DFT results

At the DFT (PBEsol) level, a MnAl2(010) slab (space group No. 70) (7.9-Å-thick slab) shows a density of states within about 0.2 eV of the Fermi level of 0.614 states/eV per atom, a spin polarisation near the Fermi level of -64.55 % and a largest spin moment on one atom of 2.519 μB.
At the HSE06 hybrid DFT level, Ti3TaSn2 (space group No. 164) shows a density of states within about 0.2 eV of the Fermi level of 0.538 states/eV per atom.
At the HSE06 hybrid DFT level, a Ca2Pd3(100) slab (space group No. 127) (10.5-Å-thick slab) shows a density of states within about 0.2 eV of the Fermi level of 0.271 states/eV per atom.
At the r²SCAN+D3(BJ) level, TaPtS2Se2 (space group No. 8) shows a density of states within about 0.2 eV of the Fermi level of 0.555 states/eV per atom.
According to HSE03, the (010) surface of Ba2SrReO6 (space group C2/m) (6.0 Å film) (remark: doubtful: the average over energy may be far from the value at the Fermi level itself, and can even change the other way) has a density of states within about 0.2 eV of the Fermi level of 0.527 states/eV per atom.
At the OFR2 level, Au8Sn (space group I4/mmm) shows a density of states within about 0.2 eV of the Fermi level of 0.307 states/eV per atom.
At the DFT-LDA level, the (11-20) surface plane of PdS (palladium monosulfide) (space group No. 194) (5.4-Å-thick slab) shows a density of states within about 0.2 eV of the Fermi level of 0.589 states/eV per atom.
At the r²SCAN-L level, a Ta2NbRu(110) slab (space group No. 225) (11.3-Å-thick slab) shows a density of states within about 0.2 eV of the Fermi level of 0.860 states/eV per atom.
At the r²SCAN+SOC level, a Ti3TaIn2(10-10) slab (space group No. 164) (12.1-Å-thick slab) shows a density of states within about 0.2 eV of the Fermi level of 0.958 states/eV per atom.
According to r2SCAN meta-GGA, a Mg2La3In(110) slab (space group No. 123) (11.0-Å-thick slab) has a density of states within about 0.2 eV of the Fermi level of 1.048 states/eV per atom.
According to r²SCAN+D3(BJ), a Sr2Rh(110) slab (space group No. 225) (10.2-Å-thick slab) has a density of states within about 0.2 eV of the Fermi level of 0.858 states/eV per atom.
According to DFT-LDA, Ti4CoAg (space group No. 123) has a density of states within about 0.2 eV of the Fermi level of 0.783 states/eV per atom and a largest spin moment on one atom of 0.003 μB.
According to DFT-LDA, the (110) surface of ScAu (space group Pm-3m) (19.0 Å film) has a density of states within about 0.2 eV of the Fermi level of 0.902 states/eV per atom.
According to SOGGA, a LiCo6Ge6(10-11) slab (space group No. 191) (3.7-Å-thick slab) has a density of states within about 0.2 eV of the Fermi level of 1.064 states/eV per atom.
According to r²SCAN+SOC, a TaMo(110) slab (space group No. 99) (9.0-Å-thick slab) has a density of states within about 0.2 eV of the Fermi level of 0.811 states/eV per atom.
According to WC, the (110) surface of RhIr2Te6 (space group C2/m) (7.9 Å film) has a density of states within about 0.2 eV of the Fermi level of 0.698 states/eV per atom.